Task: estimate the HSE06-D3(BJ)//r2SCAN+rVV10 with a ωB97M-V cluster correction result for the etch step (*O)SiF3 + ClF3(g) → *OClF2 + SiF4(g) (ClF3 breaking the last Si-O back bond; once the site has reacted with 1 HF) on α-quartz SiO2(0001) with 9.7 geminal silanols per nm² (1.44 nm² cell) (remark: r2SCAN+rVV10 missed its lab check on barriers; a lower path may exist).
Answer: activation energy from the adsorbed state 1.41 eV, relative TS energy (separated reactants = 0) 1.10 eV and transition-state energy relative to the adsorbed products 1.09 eV